{"formula": "Sc2CoIn", "sg": "#123", "xc": "r2SCAN", "calculated bandgap energy [eV]": 0.00}
{"formula": "VCr2", "sg": "#227", "xc": "MS2", "volume per atom [Å³ per atom]": 12.3}
{"formula": "RbTaAs2", "sg": "#122", "xc": "rSCAN", "volume per atom [Å³ per atom]": 35.8}
{"formula": "RbLi2ScSb2", "sg": "#164", "xc": "PBEsol", "Debye temperature (elastic) [K]": 245.4}
{"formula": "Zr3TiN4O2", "sg": "Cm", "xc": "LDA", "remark": "doubtful", "conduction-band effective mass [m_0]": 0.90}
{"formula": "ordered Cs0.5Li0.5S", "sg": "#44", "xc": "r2SCAN", "remark": "doubtful: it relaxed to a cell whose proportions differ from the given one's by over 8%", "harmonic mean of the directional hole effective masses [m_0]": 1.294}
{"formula": "Bi3SbSe2Te4", "sg": "R3m", "case": "+0.75% uniaxial strain along [1-100]", "xc": "r2SCAN+D3(BJ)", "energy difference ΔE with respect to the unstrained lattice [meV per atom]": 0.306, "axial stress under uniaxial loading (tensile positive) [GPa]": 0.410}
{"formula": "AgTlSSe", "sg": "I212121", "xc": "r2SCAN", "remark": "doubtful", "average κL at 300 K [W/(m·K)]": 0.970, "average κL at 300 K (isotopically pure) [W/(m·K)]": 0.972}